First-principles data

Within DFT (r2SCAN), ScZn12 (110) (I4/mmm) (2 Zn termination above 2 Zn and ScZn2) is found to have an E_vac − E_F of 4.23 eV.
The (010) surface of SnVO4 (Cmmm) (ending in O over SnVO2) was studied in r²SCAN+U, where its E − E_VBM of occupied surface states equals 0.36 eV, its depth of empty surface states below the conduction band minimum equals 0.14 eV and its direction-averaged surface stress (tensile positive) equals 0.9 N/m.
Within DFT (r2SCAN), a random alloy of CuAl0.107B0.893Se2 (I-42d) is found to have a volume of 17.4 A^3/atom.
Within hybrid DFT (HSE06), a magnesium-on-lanthanum substitution in lanthanum oxytelluride (La2O2Te) (I4/mmm) is found to have an E(-1/0) - E_VBM of 0.02 eV and an E_CBM - E(-1/0) of 2.76 eV.
Within r²SCAN with HSE06 band edges, Mg on Cu's site in LaCuSe2 (P21/c) (remark: further charges may be stable) is found to have an E(0/+1) - E_VBM of 1.71 eV and an E_CBM - E(0/+1) of 0.02 eV.
Within RPA+ on r²SCAN's orbitals, F migration by the interstitial mechanism in ZnS (zinc-blende, charge -1) (remark: this method missed its lab check) is found to have a migration energy for three-dimensional diffusion of 1.33 eV.
A selenium-on-antimony antisite defect in chalcostibite-type copper antimony diselenide (optimal growth conditions for forming the defect) was studied in r²SCAN+rVV10 with HSE06 band edges, where its defect formation enthalpy with the Fermi energy at midgap equals 1.32 eV.
The (001) surface of Ga2AlSb3 (I-4m2) (ending in half a plane of Ga over Sb and Al, from the bulk band edges) was studied in r²SCAN+rVV10, where its E_vac − E_CBM equals 3.76 eV.